compound, symmetry, functional, result
BiFeMnO6Sr, "R3, No. 146", r²SCAN+U, electron density of states mass 1.0 m_e; effective density of conduction states at 300 K 2.7e+19 per cm³; distance to the next conduction band of its spin 1.42 eV; distance to the conduction bottom of the other spin 0.41 eV; hole mass 1.4 m_e; hole density of states mass 3.1 m_e
CsRbGeTeS2, C2/m, r²SCAN+rVV10, electron density of states mass 1.7 m_e; effective density of conduction states at 300 K 5.6e+19 per cm³; distance to the next conduction band 0.62 eV; hole mass 1.3 m_e; hole density of states mass 1.7 m_e; effective density of valence states at 300 K 5.4e+19 per cm³
BiPdSbO6, P312, r²SCAN, electron density of states mass 0.98 m_e; effective density of conduction states at 300 K 2.4e+19 per cm³; distance to the next conduction band 1.10 eV; hole mass 2.3 m_e; hole density of states mass 6.4 m_e; effective density of valence states at 300 K 4.1e+20 per cm³
F12Mg3PbRb4, "Im-3m, No. 229", r²SCAN, electron density of states mass 6.2 m_e; effective density of conduction states at 300 K 3.9e+20 per cm³; distance to the next conduction band 0.00 eV; hole mass 14 m_e; hole density of states mass 22 m_e; effective density of valence states at 300 K 2.7e+21 per cm³
Ag3In(IO3)6, P-1, r²SCAN, electron density of states mass 1.8 m_e; effective density of conduction states at 300 K 5.9e+19 per cm³; distance to the next conduction band 0.15 eV; hole density of states mass 14 m_e; effective density of valence states at 300 K 1.3e+21 per cm³; distance to the next valence band 0.01 eV
Bi2InK3S6, "C2/m, No. 12", r²SCAN+rVV10, electron density of states mass 0.73 m_e; effective density of conduction states at 300 K 1.6e+19 per cm³; distance to the next conduction band 0.32 eV; hole mass 1.3 m_e; hole density of states mass 7.8 m_e; effective density of valence states at 300 K 5.5e+20 per cm³
Co3Mn2Cr3O16, Cm, r²SCAN+U, electron density of states mass 1.8 m_e; effective density of conduction states at 300 K 5.8e+19 per cm³; distance to the next conduction band of its spin 0.07 eV; distance to the conduction bottom of the other spin 0.45 eV; hole mass 2.9 m_e; hole density of states mass 2.3 m_e
C8H4BrN2OTl, "P21/c, No. 14", r²SCAN+rVV10, electron density of states mass 6.4 m_e; effective density of conduction states at 300 K 4e+20 per cm³; distance to the next conduction band 0.00 eV; hole mass 30 m_e; hole density of states mass 13 m_e; effective density of valence states at 300 K 1.2e+21 per cm³
CaCeRb2Se4, "P2/m, No. 10", r²SCAN+rVV10, electron density of states mass 34 m_e; effective density of conduction states at 300 K 4.9e+21 per cm³; distance to the next conduction band 0.00 eV; hole mass 1.3 m_e; hole density of states mass 1.4 m_e; effective density of valence states at 300 K 4e+19 per cm³
BaFe4O8Sr, "Imm2, No. 44", r²SCAN+U, electron density of states mass 13 m_e; effective density of conduction states at 300 K 1.1e+21 per cm³; distance to the next conduction band of its spin 0.00 eV; hole mass 3.8 m_e; hole density of states mass 3.8 m_e; effective density of valence states at 300 K 1.9e+20 per cm³
BaMnO24Sr7Ti7, "R3m, No. 160", r²SCAN+U, electron density of states mass 4.7 m_e; effective density of conduction states at 300 K 2.6e+20 per cm³; distance to the next conduction band of its spin 0.00 eV; hole mass 1.9 m_e; hole density of states mass 5.3 m_e; effective density of valence states at 300 K 3.1e+20 per cm³
Ba3HfV2O9, C2, r²SCAN+U, electron density of states mass 3.7 m_e; effective density of conduction states at 300 K 1.8e+20 per cm³; distance to the next conduction band of its spin 0.04 eV; hole mass 6.0 m_e; hole density of states mass 7.3 m_e; effective density of valence states at 300 K 5e+20 per cm³